Calculated properties

Crystal	Symmetry	Functional	Lattice constant a [Å]	Lattice constant c [Å]	Density [g/cm³]	Mean distance to the nearest neighbour [Å]	Shortest distance from Nb to its first shell of neighbours [Å]	Longest distance from Nb to its first shell of neighbours [Å]
Ca₂NbSnO₆	I4/m	DFT (r2SCAN)	5.610	8.086	5.061	2.112	1.969	2.059